Q: What does PBE+D3(BJ) give for a neutral selenium-on-tungsten antisite defect (Se$_\text{W}$) in WMoSe$_{4}$ (space group P$\bar{6}$m2, No. 187) (24 atoms per supercell, pure elements as reference)?
A: The formation energy is 4.8 eV.

Task: estimate the r2SCAN result for a (010) slab of GeSiO$_{4}$ (space group Cmmm, No. 65) (film 6.1 angstroms in thickness).
Answer: calculated smallest direct gap 3.342 eV